First-principles data

At the rev-vdW-DF2//r2SCAN+rVV10 level, initially clean Pt(110) after adsorption of 9.2 Cl atoms per nm² (periodic surface cell, 0.87 nm² in area) (remark: its electronic state is in doubt; r2SCAN+rVV10 missed its lab check on level shifts; r2SCAN+rVV10's magnetism here may be an artefact) shows an electron work function of 6.59 eV and a work function change relative to the unmodified surface of 1.02 eV.
According to PBEsol, a free-standing (110) slab, 0.8 nm thick, of intermetallic CoAl (Pm-3m, no. 221) (4 monolayers) (remark: this method missed its lab check on elements' work functions) has a Φ of 4.95 eV.
According to rev-vdW-DF2, an adsorbed layer of CH2CHCH2 on Si-terminated MnP-type RhSi(011), indexed with b < a < c (slab area 1.58 × 10⁻¹⁴ cm² per cell) has an electron work function at a surface coverage of 6.3 nm⁻² of 4.36 eV, a Δq_Bader per adsorbate (mean, negative for electron gain) at 6.3 nm⁻² of -0.53 e, an electron work function at a surface coverage of 7.6 nm⁻² of 4.27 eV and a Δq_Bader per adsorbate (mean, negative for electron gain) at 7.6 nm⁻² of -0.47 e.
According to rev-vdW-DF2//r2SCAN+rVV10, initially clean Al(110) after adsorption of 6.7 O atoms per nm² (periodic surface cell, 0.90 nm² in area) (remark: a rebuilt layer, which a real surface needn't reach; r2SCAN+rVV10 missed its lab check on level shifts) has an electron work function of 4.67 eV and a work function change relative to the unmodified surface of 0.41 eV.